Computed values

As2Hf7Sb2 [Imm2, no. 44] was studied in r2SCAN meta-GGA, where its computed band gap with SOC equals 0.00 eV.
CuSc3Te2Zr3 [P-62m, no. 189] was studied in r2SCAN meta-GGA, where its computed band gap with SOC equals 0.00 eV.
Within r2SCAN meta-GGA, LaRu2Ta2 [I4/mmm, no. 139] is found to have a computed band gap with SOC of 0.00 eV.
Within r2SCAN meta-GGA, AuBa2Pt [P2_1/m, no. 11] is found to have a computed band gap with SOC of 0.00 eV.
Within r2SCAN meta-GGA, Fe2Sb [P4/nmm, no. 129] is found to have a computed band gap with SOC of 0.00 eV.
Within HSE06 hybrid DFT, As4HfNi4TiZr [Pm, no. 6] is found to have a computed band gap with SOC of 0.00 eV.
Within r2SCAN meta-GGA, PdPt14Ga [Amm2] is found to have a computed band gap with SOC of 0.00 eV.
PaRbS2 [R-3m, no. 166] was studied in r²SCAN+rVV10, where its computed band gap with SOC equals 0.00 eV.
Within HSE06 hybrid DFT, BaSnZn [P-6m2, no. 187] is found to have a computed band gap with SOC of 0.00 eV.
Within r2SCAN meta-GGA, In5Ir4Pt [P4/mmm, no. 123] is found to have a computed band gap with SOC of 0.00 eV.
W2CoRh [P4/mmm] was studied in r2SCAN meta-GGA, where its computed band gap with SOC equals 0.00 eV.
Within r2SCAN meta-GGA, La2PtAl3 [R-3m] is found to have a computed band gap with SOC of 0.00 eV.
Within r2SCAN meta-GGA, AlSb2Zr5 [I4/mcm, no. 140] is found to have a computed band gap with SOC of 0.00 eV.
Within r2SCAN meta-GGA, YIrIn4 [Cmcm] is found to have a computed band gap with SOC of 0.00 eV.
Al4CaTa2 [I4/mmm, no. 139] was studied in r2SCAN meta-GGA, where its computed band gap with SOC equals 0.00 eV.
Within HSE06 hybrid DFT, CsSe4Te2Tl [I-42m, no. 121] is found to have a computed band gap with SOC of 0.00 eV.
As2HfY [R-3m, no. 166] was studied in r2SCAN meta-GGA, where its computed band gap with SOC equals 0.00 eV.
Within r2SCAN meta-GGA, HfMnPtRu [F-43m, no. 216] is found to have a computed band gap with SOC of 0.00 eV.
Within r2SCAN meta-GGA, MnPt6Sn [P4/mmm, no. 123] is found to have a computed band gap with SOC of 0.00 eV.
Within r2SCAN meta-GGA, CmMnPO [P4/nmm, no. 129] is found to have a computed band gap with SOC of 0.68 eV.
LaRh2Sb [R-3m, no. 166] was studied in r2SCAN meta-GGA, where its computed band gap with SOC equals 0.00 eV.
Within r2SCAN meta-GGA, MoPt4V [Pmmm, no. 47] is found to have a computed band gap with SOC of 0.00 eV.
Ca2CuHfSe5 [Cmc21] was studied in r2SCAN meta-GGA, where its computed band gap with SOC equals 0.00 eV.
Within HSE06 hybrid DFT, BiRhSe [P2_1/c, no. 14] is found to have a computed band gap with SOC of 0.00 eV.
AsBi3Te2 [C2/c, no. 15] was studied in HSE06 hybrid DFT, where its computed band gap with SOC equals 0.00 eV.
TaTe3V [C2/m, no. 12] was studied in r²SCAN+rVV10, where its computed band gap with SOC equals 0.00 eV.
FeIr3Ni2 [C2/m, no. 12] was studied in r2SCAN meta-GGA, where its computed band gap with SOC equals 0.00 eV.
Within r2SCAN meta-GGA, Ir2MgTi [P4/mmm, no. 123] is found to have a computed band gap with SOC of 0.00 eV.
Within r2SCAN meta-GGA, Ag2Ca4Sn [R-3m, no. 166] is found to have a computed band gap with SOC of 0.00 eV.
Within r2SCAN meta-GGA, Mo5TaV2W [Cmc2_1, no. 36] is found to have a computed band gap with SOC of 0.00 eV.
Within HSE06 hybrid DFT, gallium bismuthide (GaBi) [Fmmm, no. 69] is found to have a computed band gap with SOC of 0.00 eV.
Within r2SCAN meta-GGA, CuLaPdSn2 [P4/nmm, no. 129] is found to have a computed band gap with SOC of 0.00 eV.